When PbRuTaLi (F-43m) is calculated with GGA-PBEsol, the ΔE_f is -0.1 eV atom⁻¹.

When InBiSe2 (R3m) is calculated with r2SCAN+SOC, the ΔE_f is -0.3 eV atom⁻¹.